DFT results

## AlScBi2O6 (P4/mmm, #123)
DFT-PBE results
remark: doubtful
harmonic average of the effective mass of holes over crystal directions: 1.553 m0

## ZrTi3O8 (P2), +1.6% uniaxial strain along [001], other dimensions held
GFN1-xTB (tight binding) results
harmonic average of the effective mass of holes over crystal directions: 1.431 m0
E_strain: 2.000 meV/atom
applied uniaxial stress (σ > 0 for tension): 4.017 GPa

## luzonite Al0.25Ga0.75As (P-43m, #215)
DFT-PBE results
harmonic average of the effective mass of holes over crystal directions: 0.087 m0

## Li4Cl3Br (C2/m)
DFT-PBEsol results
remark: doubtful
harmonic average of the effective mass of holes over crystal directions: 1.020 m0

## ordered AgCl0.8Br0.2 (I4/mmm, #139)
DFT-PBEsol results
harmonic average of the effective mass of holes over crystal directions: 0.490 m0
isotropic shear modulus μ (Hill approximation): 8.38 GPa
VRH Young's modulus: 23.93 GPa
second-order elastic constant C11: 64.69 GPa
second-order elastic constant C12: 54.30 GPa

## SnHfSr2O6 (P4/mmm, #123), at 10 GPa
DFT-PBE results
harmonic average of the effective mass of holes over crystal directions: 1.209 m0

## ordered MoSe0.75S1.25 (Cm, #8), (100) biaxial strain, ε = -2.4%
PBE+D3(BJ) results
harmonic average of the effective mass of holes over crystal directions: 0.984 m0
E_strain: 18.14 meV/atom
mean biaxial stress (tension positive): -6.725 GPa

## ordered W0.25Mo0.75S2 (P-6m2, #187), +2% (0001) biaxial strain, out-of-plane dimension fixed
DFT-PBE results
harmonic average of the effective mass of holes over crystal directions: 0.644 m0